Computed values

Ti in place of one Al atom 4.1 Å below the Al/Co-terminated CoAl(110) surface
functional: RPBE on rescaled rev-vdW-DF2 geometries
remark: the same calculation in rev-vdW-DF2 missed its lab check on pure metals
substitution energy (Ti taken from solid Ti, Al returned to solid Al): -0.01 eV

3C-SiC [F-43m], Cd on C's site, charge +4, no free-carrier scattering, 1e20 defects/cm³
functional: PBEsol (partly with r2SCAN force constants) + T-matrix and Boltzmann transport
remark: the same calculation in r2SCAN missed its lab check on dopants that give free carriers; the defect's scattering is probably a little low; from a small supercell, whose images affect the defect strongly
lattice thermal conductivity at 300 K (free paths limited by boundaries to 20 nm): 27.4 W/(m K)
lattice thermal conductivity at 300 K (free paths limited by boundaries to 100 nm): 59.1 W/(m K)
lattice thermal conductivity at 300 K (free paths limited by boundaries to 1000 nm): 104 W/(m K)

gaseous WOS⁻, quartet, anion of: oxosulfidotungsten
functional: B2GP-PLYP-D3(BJ)//ωB97X-D3(BJ)
remark: the doublet is spin-contaminated, so the true gap may differ much
electronic energy of the doublet relative to the quartet: 0.12 eV

zb-Al0.83Sc0.17N:Y with Y on 16.7% of cation sites, no applied stress, one SQS realization with cell contents Al32Sc8Y8N48
functional: DFT (LDA)
remark: not checked against measurements
lattice constant a: 4.557 Å

model SiOCH: methylated a-SiO2, 2.8 Si-CH3 nm⁻², 1.4 OH nm⁻², reaction O-H* + MoCp2H2 → O-MoH(C5H5)2* + H2 (MoCp2H2 = bis(cyclopentadienyl)dihydridomolybdenum), 1.45 nm² slab cell, gas phase at 10 Pa
functional: transition-state theory on rev-vdW-DF2//r2SCAN+rVV10
remark: this method missed its lab check on sticking probabilities; one patch of a glass that a learned potential made; the slab may have a lower form; with estimated vibrations
log10 of the net rate per site in s⁻¹, ignoring competing reactions (150 °C): -13.5
log10 of the net rate per site in s⁻¹, ignoring competing reactions (250 °C): -11.1
log10 of the net rate per site in s⁻¹, ignoring competing reactions (350 °C): -9.4
log10 of the net rate per site in s⁻¹, ignoring competing reactions (450 °C): -8.2

gaseous GeHMe⁻, doublet, anion of: hydrido(methyl)germanium
functional: ωB97X-D3(BJ)
Hirshfeld charge on the Ge atom: -0.49 e
Hirshfeld charge on the lone H on the central Ge: -0.18 e
Hirshfeld charge on the methyl ligand: -0.33 e
Hirshfeld spin population on the Ge atom: 0.88
Hirshfeld spin population on the lone H on the central Ge: 0.03
Hirshfeld spin population on the methyl ligand: 0.09

*CH2CHCH(CH2)O + *O → *CH2CH(O)CHCH + *OH on Mo(110)
functional: harmonic transition-state theory on rev-vdW-DF2
remark: this method missed its lab check on barriers
log10 of the forward rate constant in s⁻¹ (200 °C, per site at unit coverages): 1.7
log10 of the forward rate constant in s⁻¹ (300 °C, per site at unit coverages): 3.7
log10 of the forward rate constant in s⁻¹ (400 °C, per site at unit coverages): 5.1
log10 of the backward rate constant in s⁻¹ (300 °C, per site at unit coverages): 7.6

bare TiN(100) surface, C atom (bonded to O and Ru, and to Ti of the surface; one of 2 alike) of intact adsorbed tricarbonyl(2,3-dimethylbutadiene)ruthenium, adsorbate coverage of 0.86 per nm²
functional: r2SCAN+rVV10
bond length C-O: 1.22 Å
bond length C-Ru: 1.92 Å
bond length C-Ti (to the surface): 2.29 Å
height above the adsorbate-free surface's top heavy atom: 2.0 Å

scandium-doped wurtzite AlN (16.7% of cation sites) with dopants filling consecutive basal planes in turn, Al40Sc8N48 supercell, zero stress
functional: hybrid DFT (HSE06)
lattice constant a: 3.170 Å
lattice constant c: 5.051 Å

amorphous Al2O3 between Mo(110) electrodes with 6.2 more O per nm², O atom (bonded to 3 Al at 1.95 to 2.02 Å and 2 Mo at 2.41 to 2.50 Å; 2.7 Å from the defect's centre; 2.2 Å into the amorphous Al2O3 from the electrode's outer plane) at an O vacancy (1.2 Å outside the electrode's outer plane) in a stack
functional: DFT (r2SCAN)
remark: one small model of the interface; the stack has a lower, rebuilt form
Bader charge of O (ground state): -1.58 e
gain of electrons on the atom with a core hole (in the bands within about 1 eV of the Fermi level): -0.02

amorphous InGaZnO4 surface bearing 6.9 OH groups per nm², reaction MoO2Cl2 → MoO2Cl* + Cl* at a full inhibitor layer of butanethiol (bound by BuSH + OH* → C4H9S* + H2O; 5.2 per nm²), less one molecule per cell,, surface cell area 1.16 nm²
functional: rev-vdW-DF2//r2SCAN+rVV10
remark: not checked against measurements; one patch of a glass that a learned potential made; the slab has a lower form; the top may be a constrained point on the way into the layer
transition-state energy (relative to the separated reactants): -0.36 eV

substitutional La on the Hf site with a paired O vacancy at the 180° domain boundary on the (100) plane in polar Pca2₁ Hf0.5Zr0.5O2, cation-ordered with planes alternating along c, tetragonal motif reversed, polar layers in registry, wall area per complex 51 Å², charge state +1, constituents at (0, 0, 0) and (0.25, -0.25, 0.25) in the nonpolar reference structure, 3-fold site on the O sublattice
functional: HSE06 on r2SCAN+rVV10 geometries
remark: not checked against measurements; the defect changes its form as the wall passes; the defect's form is only metastable; uncorrected for its images' field, which can attract the wall
size of its energy difference between the two domains: 0.009 eV

wurtzite GaN, Pd substituting for Ga (Pd_{Ga})
functional: r2SCAN with HSE06 band edges
highest stable charge: 2 e

Σ65 (740)[001] symmetric tilt grain boundary in fcc Ir
functional: LAK + Landauer transport
remark: the same calculation in r2SCAN missed its lab check
specific resistance: 0.570 fΩ m²
mean electron reflection probability: 53.5 %
Landauer conductance per area: 0.9391 ×10¹⁵ S/m²

nitrogen dangling bond backed by two silicon atoms in the vicinity of the interface between a nitrided SiO2 film and (110)-oriented silicon, 0.3 Å into the amorphous SiO2 from interface 2, total charge +1, reaction: N-H + H in a bond of the channel → bare N + H2
functional: DFT (r2SCAN)
remark: one path at one site in one model; a route with other bond changes is lower; not checked against measurements
forward barrier: 2.20 eV
reverse barrier: 1.80 eV

clean (001) surface of monoclinic WO3, ordered monolayer of the carboxylic acid C11H5F17O2 (R-COOH → RCOO* + H*, R = 1H,1H,2H,2H-perfluorodecyl, H* on a surface anion), packing density 1.84 molecules/nm², 1 per supercell
functional: optB88-vdW on rev-vdW-DF2 geometries
remark: this kind of calculation missed its lab check; such changes were mostly too negative; protons moved, so the layer isn't quite the equation's product
change in work function on coating (the step in the vacuum level, with no band bending): -1.02 eV

wurtzite AlN with Sc on 50% of the cation sites, with the dopants filling whole columns along c, stress-free, Al24Sc24N48 cell
functional: DFT (PBEsol)
remark: the same calculation in HSE06 missed its lab check
theoretical band gap (counting any defect levels): 1.81 eV

charge-compensated Ca-doped tetragonal Hf0.5Zr0.5O2 (P42/nmc) with Ca on 6.25% of cation sites and vacancies on 3.12% of O sites, polar-phase (001) in-plane lattice, ε∥ = -2%, this phase in its lowest-energy epitaxial orientation, single quasirandom Hf15Zr15Ca2O62 supercell
functional: DFT (LDA)
remark: the same calculation in r2SCAN+rVV10 missed its lab check; the tetragonal cell is distorted, and is tetragonal only on average
mean static permittivity (at fixed strain): 28.6
static permittivity normal to the film (at fixed strain, with its fourfold axis along the film's normal): 24.4
lowest principal static permittivity (at fixed strain): 23.7
middle principal static permittivity (at fixed strain): 26.1
highest principal static permittivity (at fixed strain): 35.9

substitutional Ir on the Nb site in amorphous Ni60Nb40, averaged over sites
functional: DFT (r2SCAN)
remark: a learned potential made the glass
Bader charge of Ir: -1.13 e
Bader volume of Ir: 19.9 Å³
magnetic moment of Ir: 0.0 μB
distance from Ir to its nearest atom: 2.61 Å

a-In–Ga–Zn–O with cation ratio In:Ga:Zn = 1:3:2, O atom (bonded to 2 Ga and 1 Zn; 2.61 Å from the defect) at interstitial H (charge -1; as a hydroxyl; nearest metals Zn at 2.6 Å, In at 2.6 Å, In at 2.7 Å, Ga at 3.0 Å and Ga at 3.1 Å)
functional: LAK on r2SCAN geometries
remark: such values missed their lab check; a learned potential made the glass; metals trap two of the electrons, and in HSE06 such forms are almost never as stable as charge +1
quadrupole coupling C_Q of ¹⁷O: 4.83 MHz

one Mg atom on suspended single-layer 1H-WSe2 with one O substituting for Se on the upper side, as-landed position, atom supplied from below
functional: r2SCAN+rVV10
Bader charge of Mg: 0.38 e
Hirshfeld moment of Mg: 0.00 μB
net spin moment: 0 μB
shortest Mg-Se distance: 3.17 Å

phosphosilicate glass with one P to eight Si (modelled as Si32P4O74), one CO2 molecule, at one cell's bottleneck, in a ring of 12 Si and 12 O atoms, centred 2.03 Å from the nearest atom of the undisturbed glass, closest contact C to O 2.42 Å, at the transition state
functional: r2SCAN+rVV10
remark: the glass is a bond-switching model
Bader charge of the molecule: -0.03 e
longest bond length in the molecule: 1.169 Å
largest displacement of an atom of the glass: 0.50 Å
strain energy of the glass: 0.39 eV

e + BCl3(OH2) → Cl + BCl2(OH2)+ + 2e (dissociative ionization, gas phase)
functional: r2SCAN-D4//ωB97X-D3(BJ)
remark: not checked against measurements
thermochemical threshold energy at 0 K: 10.62 eV

shorted FeCAP made of (111)-oriented Pca21 Hf0.5Zr0.5O2 and Ru(0001) electrodes, 6 cation planes thick, ordered alloy, hcp Ru strained to fit the film, abrupt single-domain model, polarization counted from cubic fluorite, with Nb in place of all the outermost cations and 1/2 O added for each outermost cation at its top interface
functional: RPBE on r2SCAN+rVV10 geometries
remark: not checked against measurements
difference between the polarities in the two interfaces' mean electron barrier (polarized up minus down): 0.11 eV
energy difference between the polarities (polarized up minus down): 0.09 J/m²

ordered Hf0.5Zr0.5O2 [Pc], C–C complex (C_{O}–C_{O}), polar orthorhombic phase, Hf and Zr in alternate (001) planes, charge 0, at a 4-fold site of O, C1 symmetry, local vibrational mode: the only one, mainly a stretch of C-C
functional: RPBE at r2SCAN's lattice
remark: its lab check passed, but had no case like this
harmonic wavenumber: 1378 cm-1

intermediate state in Ge-Si bond cleavage by NH3(aq) in SiGe modeled as the cluster GeH2(SiH3)-SiH3, 3 further explicit waters, etchant at 1 mol/L, direct path with no adduct; at this point: with the bond broken and a new group on the center
functional: ωB97M-V/SMD//B3LYP-D4
intrinsic atomic orbital charge on the central Ge: 0.57 e
intrinsic atomic orbital charge on the leaving Si: -0.29 e
Ge-N Wiberg bond order (new bond): 0.68

a-In–Ga–Zn–O with cation ratio In:Ga:Zn = 10:1:1, O atom (bonded to 4 In at 2.15 to 2.26 Å), melt-quench model no. 4, without defects
functional: DFT (r2SCAN)
remark: such values missed their lab check; a learned potential made the glass
quadrupole coupling C_Q of ¹⁷O: 2.15 MHz
field-gradient asymmetry η: 0.68

hydroxylated monoclinic HfO2(-111), with 2.3 terminal OH and 2.3 bridging OH per nm², C atom (bonded to O and 2 C, and to O of the surface) of intact adsorbed acetylacetone (enol), coverage 0.76 per nm²
functional: r2SCAN ΔSCF on r2SCAN+rVV10 geometries
remark: not checked against measurements; at best metastable, as a reacted form is lower; a bond of the surface opens
core-level C 1s binding-energy shift (relative to C bonded to O and 2 C in gaseous Hacac, 1.31, 1.38 and 1.49 Å from its heavy neighbours): -0.06 eV
initial-state part of the C 1s shift (relative to C bonded to O and 2 C in gaseous Hacac, 1.31, 1.38 and 1.49 Å from its heavy neighbours): 1.02 eV
final-state (screening) part of the C 1s shift (relative to C bonded to O and 2 C in gaseous Hacac, 1.31, 1.38 and 1.49 Å from its heavy neighbours): -1.08 eV

Pca2₁ ZrO2 with 6.25% Co on cation sites, compensated by vacancies on 3.12% of O sites, no applied stress, one SQS realization with cell contents Zr30Co2O62
functional: DFT (PBEsol)
remark: not checked against measurements
Hill bulk modulus: 188 GPa
Hill shear modulus: 88 GPa

NiAs-type BiPt [P63/mmc], r2SCAN lattice parameters and atomic positions
functional: LAK + Boltzmann transport with a constant relaxation time
remark: the same calculation in r2SCAN missed its lab check on Hall coefficients for a constant mean free path
ordinary weak-field Hall coefficient at 295 K (negative if electron-like) (field along a): -0.898 ×10⁻¹⁰ m³/C
ordinary weak-field Hall coefficient at 295 K (negative if electron-like) (field along c): -1.14 ×10⁻¹⁰ m³/C
ordinary weak-field Hall coefficient at 295 K (negative if electron-like) (averaged over directions): -0.979 ×10⁻¹⁰ m³/C

Zn17Lu2 [R-3m], r2SCAN lattice parameters and atomic positions
functional: r2SCAN + SOC
mean Fermi velocity: 7.91 ×10⁵ m/s

TaN [P-6m2], vacancy-assisted Al migration, Ta-substitutional, in a pair with V_Ta, rich limits at Δμi = 0 or zero vacancy formation energy, whichever is reached first, without other compounds
functional: RPBE on r2SCAN geometries
remark: the same calculation in r2SCAN missed its lab check; a structure wasn't relaxed in its final electronic state; diffusion in real samples may be far faster
activation energy of diffusion with equilibrium vacancies (Ta-rich): 5.68 eV
activation energy of diffusion with equilibrium vacancies (N-rich): 3.79 eV